DFT results

adsorbate-free Rh (111) facet, surface Rh atom (bonded to H and 9 Rh, and to Si of the adsorbate; 0.1 Å above the adsorbate-free surface's top heavy atom; one of 4 alike) beside reacted Si2H6 (split into H2Si2 (on Rh) and 4 × H (on Rh)), θ = 1.01 nm⁻² by r²SCAN+rVV10 (remark: other products may be lower) => bond distance R(Rh–H) 1.80 Å, shortest Rh–Rh bond length 2.67 Å, Rh-Rh bond length (max) 2.78 Å, d(Rh–Si_ads) 2.28 Å